First-principles data

Crystal & Functional & Remark & Result \\
\hline
rhombohedral RbHoSe$_{2}$(10-14)/hexagonal MoTe$_{2}$(0001) stack, lattice match 2 & r2SCAN+rVV10 with HSE06 band edges & 4f levels left out & valence band offset of RbHoSe$_{2}$ with respect to MoTe$_{2}$ -0.0641 eV; conduction band offset of RbHoSe$_{2}$ with respect to MoTe$_{2}$ 1.29 eV \\
cubic CdS(110)/rhombohedral RbTmS$_{2}$(10-14) stack & r2SCAN+rVV10 with HSE06 band edges & 4f levels left out & valence band offset of CdS with respect to RbTmS$_{2}$ -0.00804 eV; conduction band offset of CdS with respect to RbTmS$_{2}$ -1.08 eV \\
I41/amd TiO2(112) on Fdd2 Sr3As4(010) & r2SCAN+rVV10 with HSE06 band edges & - & valence band offset of TiO$_{2}$ with respect to Sr$_{3}$As$_{4}$ -3.31 eV; conduction band offset of TiO$_{2}$ with respect to Sr$_{3}$As$_{4}$ -0.852 eV \\
R-3m Sr3V2O8(0001) on Pm-3m KZnF3(100) & r2SCAN+rVV10 with HSE06 band edges & - & valence band offset of Sr$_{3}$V$_{2}$O$_{8}$ with respect to KZnF$_{3}$ 1.22 eV; conduction band offset of Sr$_{3}$V$_{2}$O$_{8}$ with respect to KZnF$_{3}$ 0.0712 eV \\
Fm-3m PbTe(100) on Ia-3 In2O3(100) & r2SCAN+rVV10 with HSE06 band edges & - & valence band offset of PbTe with respect to In$_{2}$O$_{3}$ 2.66 eV; conduction band offset of PbTe with respect to In$_{2}$O$_{3}$ 0.447 eV \\
cubic PbTe(111)/orthorhombic TlI(010) stack & r2SCAN+rVV10 with HSE06 band edges & - & valence band offset of PbTe with respect to TlI 0.909 eV; conduction band offset of PbTe with respect to TlI -0.956 eV \\
orthorhombic MoO$_{3}$(100)/hexagonal YCuO$_{2}$(10-10) stack & r2SCAN+rVV10 with HSE06 band edges & - & valence band offset of MoO$_{3}$ with respect to YCuO$_{2}$ -2.19 eV; conduction band offset of MoO$_{3}$ with respect to YCuO$_{2}$ -2.91 eV \\
hexagonal MoTe$_{2}$(0001)/cubic Rb$_{2}$S(111) stack & r2SCAN+rVV10 with HSE06 band edges & - & valence band offset of MoTe$_{2}$ with respect to Rb$_{2}$S -0.496 eV; conduction band offset of MoTe$_{2}$ with respect to Rb$_{2}$S -2.25 eV \\
monoclinic TiS$_{3}$(001)/cubic Ge(111) stack & r2SCAN+rVV10 with HSE06 band edges & - & valence band offset of TiS$_{3}$ with respect to Ge -0.366 eV; conduction band offset of TiS$_{3}$ with respect to Ge 0.0498 eV \\
tetragonal ThOSe(001)/hexagonal MoSe$_{2}$(0001) stack, lattice match 2 & r2SCAN+rVV10 with HSE06 band edges & - & valence band offset of ThOSe with respect to MoSe$_{2}$ -0.871 eV; conduction band offset of ThOSe with respect to MoSe$_{2}$ -0.961 eV \\
SiO$_{2}$(100) [P4$_{1}$2$_{1}$2]/cubic GaSb(110) stack & r2SCAN+rVV10 with HSE06 band edges & - & valence band offset of SiO$_{2}$ with respect to GaSb -4.03 eV; conduction band offset of SiO$_{2}$ with respect to GaSb 2.91 eV \\
cubic BaO(100)/orthorhombic Sr$_{3}$As$_{4}$(110) stack & r2SCAN+rVV10 with HSE06 band edges & - & valence band offset of BaO with respect to Sr$_{3}$As$_{4}$ -1.75 eV; conduction band offset of BaO with respect to Sr$_{3}$As$_{4}$ 0.344 eV \\
monoclinic As$_{2}$Te$_{3}$(100)/trigonal SnSe$_{2}$(0001) stack & r2SCAN+rVV10 with HSE06 band edges & - & valence band offset of As$_{2}$Te$_{3}$ with respect to SnSe$_{2}$ 0.681 eV; conduction band offset of As$_{2}$Te$_{3}$ with respect to SnSe$_{2}$ 0.0778 eV \\
R3m GeTe(11-20) on P3121 Te(10-10) & r2SCAN+rVV10 with HSE06 band edges & - & valence band offset of GeTe with respect to Te 0.461 eV; conduction band offset of GeTe with respect to Te 0.754 eV \\
rhombohedral ZnTiO$_{3}$(10-14)/cubic BaSnO$_{3}$(110) stack & r2SCAN+rVV10 with HSE06 band edges & - & valence band offset of ZnTiO$_{3}$ with respect to BaSnO$_{3}$ -0.437 eV; conduction band offset of ZnTiO$_{3}$ with respect to BaSnO$_{3}$ 1.74 eV \\
cubic PbSe(110)/TiO$_{2}$(101) [I4$_{1}$/amd] stack & r2SCAN+rVV10 with HSE06 band edges & - & valence band offset of PbSe with respect to TiO$_{2}$ 3.34 eV; conduction band offset of PbSe with respect to TiO$_{2}$ 0.0542 eV \\
Pnma GeSe(100) on P-4m2 CdZnTe2(100) [zincblende (110)], fit 2 & r2SCAN+rVV10 with HSE06 band edges & - & valence band offset of GeSe with respect to CdZnTe$_{2}$ 0.546 eV; conduction band offset of GeSe with respect to CdZnTe$_{2}$ 0.349 eV \\
Pna21 MgGeN2(100) on P-3m1 ZrSe2(0001) & r2SCAN+rVV10 with HSE06 band edges & - & valence band offset of MgGeN$_{2}$ with respect to ZrSe$_{2}$ -1.03 eV; conduction band offset of MgGeN$_{2}$ with respect to ZrSe$_{2}$ 2.29 eV \\
tetragonal Ba$_{2}$ZnN$_{2}$(001)/cubic BaSnO$_{3}$(100) stack, lattice match 2 & r2SCAN+rVV10 with HSE06 band edges & - & valence band offset of Ba$_{2}$ZnN$_{2}$ with respect to BaSnO$_{3}$ 2.39 eV; conduction band offset of Ba$_{2}$ZnN$_{2}$ with respect to BaSnO$_{3}$ 0.988 eV \\
tetragonal La$_{2}$O$_{2}$Te(103)/cubic RbH(110) stack & r2SCAN+rVV10 with HSE06 band edges & - & valence band offset of La$_{2}$O$_{2}$Te with respect to RbH 1.45 eV; conduction band offset of La$_{2}$O$_{2}$Te with respect to RbH 0.166 eV \\
cubic GaP(110)/cubic SiGe(110) stack & r2SCAN+rVV10 with HSE06 band edges & - & valence band offset of GaP with respect to SiGe -0.822 eV; conduction band offset of GaP with respect to SiGe 0.382 eV \\
F-43m InP(110) on Pm-3m Ca3PN(110) & r2SCAN+rVV10 with HSE06 band edges & - & valence band offset of InP with respect to Ca$_{3}$PN -0.803 eV; conduction band offset of InP with respect to Ca$_{3}$PN -1.04 eV \\
Fd-3m Ge(100) on R3m MoS2(0001) & r2SCAN+rVV10 with HSE06 band edges & - & valence band offset of Ge with respect to MoS$_{2}$ 0.974 eV; conduction band offset of Ge with respect to MoS$_{2}$ 0.234 eV \\
trigonal HfS$_{2}$(0001)/rhombohedral RbPrSe$_{2}$(10-14) stack & r2SCAN+rVV10 with HSE06 band edges & 4f levels left out & valence band offset of HfS$_{2}$ with respect to RbPrSe$_{2}$ -1.26 eV; conduction band offset of HfS$_{2}$ with respect to RbPrSe$_{2}$ -1.93 eV \\